Calculated properties

rev-vdW-DF2 predicts that CH3CHOH adsorbed on Ru(0001) precovered with 1.9 chd per nm² (1.59 nm² cell, chd: 1,3-cyclohexadiene) has a minimum bond length from adsorbed-species carbon to surface ruthenium of 2.14 Å, a minimum bond length from adsorbed-species oxygen to surface ruthenium of 2.24 Å, a largest C-H bond length inside the adsorbate of 1.11 Å, a C–C bond length in the adsorbate of 1.52 Å, a C–O bond length in the adsorbate of 1.49 Å and an O–H bond length in the adsorbate of 0.99 Å.